{"formula": "orthorhombic Pd8PtSb2", "sg": "Immm", "xc": "r2SCAN", "plasma frequency [eV]": 4.13, "square root of the mean-square Fermi velocity [×10⁵ m/s]": 4.55, "ρ0λ product [×10⁻¹⁶ Ω m²]": 14.8, "smallest principal plasma frequency [eV]": 3.71, "highest plasma frequency ωp in any direction [eV]": 4.52, "best-axis ρλ [×10⁻¹⁶ Ω m²]": 12.2}
{"formula": "tetragonal Sc2Sb", "sg": "I4/mmm", "xc": "r2SCAN", "plasma frequency [eV]": 2.83, "square root of the mean-square Fermi velocity [×10⁵ m/s]": 2.89, "ρ0λ product [×10⁻¹⁶ Ω m²]": 18.8, "smallest principal plasma frequency [eV]": 2.40, "highest plasma frequency ωp in any direction [eV]": 3.03, "best-axis ρλ [×10⁻¹⁶ Ω m²]": 16.3}
{"formula": "orthorhombic ScTi2In", "sg": "Ama2", "xc": "r2SCAN", "plasma frequency [eV]": 1.87, "square root of the mean-square Fermi velocity [×10⁵ m/s]": 2.46, "ρ0λ product [×10⁻¹⁶ Ω m²]": 37.3, "smallest principal plasma frequency [eV]": 1.70, "highest plasma frequency ωp in any direction [eV]": 1.96, "best-axis ρλ [×10⁻¹⁶ Ω m²]": 34.1}
{"formula": "cubic NdPd3S4", "sg": "Pm-3n", "xc": "r2SCAN", "plasma frequency [eV]": 2.41, "square root of the mean-square Fermi velocity [×10⁵ m/s]": 2.86, "ρ0λ product [×10⁻¹⁶ Ω m²]": 28.4}
{"formula": "monoclinic Tl3Ce2MnS6", "sg": "C2/m", "xc": "r2SCAN+rVV10", "plasma frequency [eV]": 0.03, "square root of the mean-square Fermi velocity [×10⁵ m/s]": 0.03}
{"formula": "hexagonal Ag5Sb", "sg": "P-62m", "xc": "r2SCAN", "plasma frequency [eV]": 5.83, "square root of the mean-square Fermi velocity [×10⁵ m/s]": 8.59, "ρ0λ product [×10⁻¹⁶ Ω m²]": 13.2, "smallest principal plasma frequency [eV]": 5.48, "highest plasma frequency ωp in any direction [eV]": 6.48, "best-axis ρλ [×10⁻¹⁶ Ω m²]": 11.3}
{"formula": "Lu2Ni12As7", "sg": "P-6", "xc": "r2SCAN", "plasma frequency [eV]": 1.94, "square root of the mean-square Fermi velocity [×10⁵ m/s]": 1.89, "ρ0λ product [×10⁻¹⁶ Ω m²]": 27.7, "smallest principal plasma frequency [eV]": 1.26, "highest plasma frequency ωp in any direction [eV]": 2.86, "best-axis ρλ [×10⁻¹⁶ Ω m²]": 14.4}
{"formula": "orthorhombic Rh2VGe", "sg": "Pmmn", "xc": "r2SCAN", "plasma frequency [eV]": 2.86, "square root of the mean-square Fermi velocity [×10⁵ m/s]": 2.62, "ρ0λ product [×10⁻¹⁶ Ω m²]": 17.2, "smallest principal plasma frequency [eV]": 2.10, "highest plasma frequency ωp in any direction [eV]": 3.51, "best-axis ρλ [×10⁻¹⁶ Ω m²]": 12.2}
{"formula": "Y3Mg3Cu2Au", "sg": "P-62m", "xc": "r2SCAN", "plasma frequency [eV]": 3.65, "square root of the mean-square Fermi velocity [×10⁵ m/s]": 3.86, "ρ0λ product [×10⁻¹⁶ Ω m²]": 15.7, "smallest principal plasma frequency [eV]": 2.98, "highest plasma frequency ωp in any direction [eV]": 4.72, "best-axis ρλ [×10⁻¹⁶ Ω m²]": 9.00}
{"formula": "orthorhombic CaCu5In7", "sg": "Imm2", "xc": "r2SCAN", "plasma frequency [eV]": 5.27, "square root of the mean-square Fermi velocity [×10⁵ m/s]": 8.61, "ρ0λ product [×10⁻¹⁶ Ω m²]": 16.1, "smallest principal plasma frequency [eV]": 5.08, "highest plasma frequency ωp in any direction [eV]": 5.54, "best-axis ρλ [×10⁻¹⁶ Ω m²]": 14.5}
{"formula": "Sr2Pt3CuGa4", "sg": "P-4m2", "xc": "r2SCAN", "plasma frequency [eV]": 4.72, "square root of the mean-square Fermi velocity [×10⁵ m/s]": 6.16, "ρ0λ product [×10⁻¹⁶ Ω m²]": 13.9, "smallest principal plasma frequency [eV]": 3.38, "highest plasma frequency ωp in any direction [eV]": 5.26, "best-axis ρλ [×10⁻¹⁶ Ω m²]": 11.0}
{"formula": "NbNi4Al", "sg": "C2/m", "xc": "r2SCAN", "plasma frequency [eV]": 3.83, "square root of the mean-square Fermi velocity [×10⁵ m/s]": 2.94, "ρ0λ product [×10⁻¹⁶ Ω m²]": 10.7, "smallest principal plasma frequency [eV]": 2.83, "highest plasma frequency ωp in any direction [eV]": 4.56, "best-axis ρλ [×10⁻¹⁶ Ω m²]": 7.67}
{"formula": "orthorhombic YHfRh", "sg": "Imma", "xc": "r2SCAN", "plasma frequency [eV]": 3.45, "square root of the mean-square Fermi velocity [×10⁵ m/s]": 3.50, "ρ0λ product [×10⁻¹⁶ Ω m²]": 15.3, "smallest principal plasma frequency [eV]": 3.19, "highest plasma frequency ωp in any direction [eV]": 3.59, "best-axis ρλ [×10⁻¹⁶ Ω m²]": 14.4}
{"formula": "hexagonal PrRh6Ge4", "sg": "P-6m2", "xc": "r2SCAN", "plasma frequency [eV]": 3.14, "square root of the mean-square Fermi velocity [×10⁵ m/s]": 4.11, "ρ0λ product [×10⁻¹⁶ Ω m²]": 22.6, "smallest principal plasma frequency [eV]": 2.89, "highest plasma frequency ωp in any direction [eV]": 3.59, "best-axis ρλ [×10⁻¹⁶ Ω m²]": 18.2}
{"formula": "orthorhombic Ta3Mo2Rh", "sg": "Cmmm", "xc": "r2SCAN", "plasma frequency [eV]": 4.53, "square root of the mean-square Fermi velocity [×10⁵ m/s]": 5.85, "ρ0λ product [×10⁻¹⁶ Ω m²]": 14.7, "smallest principal plasma frequency [eV]": 4.29, "highest plasma frequency ωp in any direction [eV]": 4.70, "best-axis ρλ [×10⁻¹⁶ Ω m²]": 13.4}
{"formula": "tetragonal Hf4GaBi", "sg": "I422", "xc": "r2SCAN", "plasma frequency [eV]": 2.96, "square root of the mean-square Fermi velocity [×10⁵ m/s]": 4.55, "ρ0λ product [×10⁻¹⁶ Ω m²]": 27.6, "smallest principal plasma frequency [eV]": 2.57, "highest plasma frequency ωp in any direction [eV]": 3.62, "best-axis ρλ [×10⁻¹⁶ Ω m²]": 18.6}
{"formula": "monoclinic Sr5Au2N2", "sg": "C2/m", "xc": "r2SCAN+rVV10", "plasma frequency [eV]": 1.77, "square root of the mean-square Fermi velocity [×10⁵ m/s]": 3.31, "ρ0λ product [×10⁻¹⁶ Ω m²]": 57.8, "smallest principal plasma frequency [eV]": 1.49, "highest plasma frequency ωp in any direction [eV]": 2.17, "best-axis ρλ [×10⁻¹⁶ Ω m²]": 37.2}
{"formula": "Ca3MgSn", "sg": "Cmcm", "xc": "r2SCAN", "plasma frequency [eV]": 2.88, "square root of the mean-square Fermi velocity [×10⁵ m/s]": 4.66, "ρ0λ product [×10⁻¹⁶ Ω m²]": 28.9, "smallest principal plasma frequency [eV]": 1.97, "highest plasma frequency ωp in any direction [eV]": 3.33, "best-axis ρλ [×10⁻¹⁶ Ω m²]": 21.6}
{"formula": "rhombohedral CaY2Au4Zn", "sg": "R-3m", "xc": "r2SCAN", "plasma frequency [eV]": 4.43, "square root of the mean-square Fermi velocity [×10⁵ m/s]": 5.79, "ρ0λ product [×10⁻¹⁶ Ω m²]": 16.2, "smallest principal plasma frequency [eV]": 4.38, "highest plasma frequency ωp in any direction [eV]": 4.53, "best-axis ρλ [×10⁻¹⁶ Ω m²]": 15.9}
{"formula": "ScZr12In3", "sg": "P4/mmm", "xc": "r2SCAN", "plasma frequency [eV]": 2.56, "square root of the mean-square Fermi velocity [×10⁵ m/s]": 2.38, "ρ0λ product [×10⁻¹⁶ Ω m²]": 19.4, "smallest principal plasma frequency [eV]": 2.28, "highest plasma frequency ωp in any direction [eV]": 2.69, "best-axis ρλ [×10⁻¹⁶ Ω m²]": 17.1}
{"formula": "tetragonal VPdAl2", "sg": "P4/mmm", "xc": "r2SCAN", "plasma frequency [eV]": 2.93, "square root of the mean-square Fermi velocity [×10⁵ m/s]": 3.67, "ρ0λ product [×10⁻¹⁶ Ω m²]": 22.7, "smallest principal plasma frequency [eV]": 2.57, "highest plasma frequency ωp in any direction [eV]": 3.55, "best-axis ρλ [×10⁻¹⁶ Ω m²]": 18.1}
{"formula": "tetragonal La7Bi3N2", "sg": "I4/mmm", "xc": "r2SCAN+rVV10", "plasma frequency [eV]": 3.19, "square root of the mean-square Fermi velocity [×10⁵ m/s]": 3.57, "ρ0λ product [×10⁻¹⁶ Ω m²]": 19.2, "smallest principal plasma frequency [eV]": 1.35, "highest plasma frequency ωp in any direction [eV]": 3.78, "best-axis ρλ [×10⁻¹⁶ Ω m²]": 13.7}
{"formula": "tetragonal Sc2MgAu2", "sg": "P4/mbm", "xc": "r2SCAN", "plasma frequency [eV]": 3.91, "square root of the mean-square Fermi velocity [×10⁵ m/s]": 3.82, "ρ0λ product [×10⁻¹⁶ Ω m²]": 13.6, "smallest principal plasma frequency [eV]": 3.50, "highest plasma frequency ωp in any direction [eV]": 4.62, "best-axis ρλ [×10⁻¹⁶ Ω m²]": 10.6}
{"formula": "La12MgCu5", "sg": "Immm", "xc": "r2SCAN", "plasma frequency [eV]": 1.61, "square root of the mean-square Fermi velocity [×10⁵ m/s]": 1.51, "ρ0λ product [×10⁻¹⁶ Ω m²]": 31.6, "smallest principal plasma frequency [eV]": 1.47, "highest plasma frequency ωp in any direction [eV]": 1.80, "best-axis ρλ [×10⁻¹⁶ Ω m²]": 26.2}
{"formula": "orthorhombic Ti2GeSi3", "sg": "Pmmn", "xc": "r2SCAN", "plasma frequency [eV]": 2.92, "square root of the mean-square Fermi velocity [×10⁵ m/s]": 4.60, "ρ0λ product [×10⁻¹⁶ Ω m²]": 27.7, "smallest principal plasma frequency [eV]": 1.94, "highest plasma frequency ωp in any direction [eV]": 3.47, "best-axis ρλ [×10⁻¹⁶ Ω m²]": 20.5}
{"formula": "tetragonal Ti2RhPdCu2Al2", "sg": "P-4m2", "xc": "r2SCAN", "plasma frequency [eV]": 3.17, "square root of the mean-square Fermi velocity [×10⁵ m/s]": 2.92, "ρ0λ product [×10⁻¹⁶ Ω m²]": 14.8, "smallest principal plasma frequency [eV]": 3.14, "highest plasma frequency ωp in any direction [eV]": 3.19, "best-axis ρλ [×10⁻¹⁶ Ω m²]": 14.5}
{"formula": "TiNb14In", "sg": "P4/mmm", "xc": "r2SCAN", "plasma frequency [eV]": 4.92, "square root of the mean-square Fermi velocity [×10⁵ m/s]": 3.92, "ρ0λ product [×10⁻¹⁶ Ω m²]": 8.43, "smallest principal plasma frequency [eV]": 4.89, "highest plasma frequency ωp in any direction [eV]": 4.99, "best-axis ρλ [×10⁻¹⁶ Ω m²]": 8.23}
{"formula": "tetragonal La2TiRh4Sb3", "sg": "P-4m2", "xc": "r2SCAN", "plasma frequency [eV]": 2.60, "square root of the mean-square Fermi velocity [×10⁵ m/s]": 2.99, "ρ0λ product [×10⁻¹⁶ Ω m²]": 23.6, "smallest principal plasma frequency [eV]": 2.13, "highest plasma frequency ωp in any direction [eV]": 2.81, "best-axis ρλ [×10⁻¹⁶ Ω m²]": 19.6}
{"formula": "monoclinic Y2CrMnSi2C", "sg": "Cm", "xc": "r2SCAN", "plasma frequency [eV]": 1.78, "square root of the mean-square Fermi velocity [×10⁵ m/s]": 3.02, "ρ0λ product [×10⁻¹⁶ Ω m²]": 49.8, "smallest principal plasma frequency [eV]": 0.75, "highest plasma frequency ωp in any direction [eV]": 2.84, "best-axis ρλ [×10⁻¹⁶ Ω m²]": 20.4}
{"formula": "orthorhombic Ca5Au", "sg": "Pnma", "xc": "r2SCAN", "plasma frequency [eV]": 2.29, "square root of the mean-square Fermi velocity [×10⁵ m/s]": 2.74, "ρ0λ product [×10⁻¹⁶ Ω m²]": 27.9, "smallest principal plasma frequency [eV]": 2.18, "highest plasma frequency ωp in any direction [eV]": 2.37, "best-axis ρλ [×10⁻¹⁶ Ω m²]": 25.3}
{"formula": "tetragonal Sc2Mg8Ag", "sg": "P4/mmm", "xc": "r2SCAN", "plasma frequency [eV]": 4.03, "square root of the mean-square Fermi velocity [×10⁵ m/s]": 5.30, "ρ0λ product [×10⁻¹⁶ Ω m²]": 17.0, "smallest principal plasma frequency [eV]": 3.68, "highest plasma frequency ωp in any direction [eV]": 4.19, "best-axis ρλ [×10⁻¹⁶ Ω m²]": 15.5}
{"formula": "trigonal Ba3Rh2HfO9", "sg": "P-3m1", "xc": "r2SCAN", "plasma frequency [eV]": 1.42, "square root of the mean-square Fermi velocity [×10⁵ m/s]": 1.35, "ρ0λ product [×10⁻¹⁶ Ω m²]": 35.1, "smallest principal plasma frequency [eV]": 1.41, "highest plasma frequency ωp in any direction [eV]": 1.44, "best-axis ρλ [×10⁻¹⁶ Ω m²]": 31.3}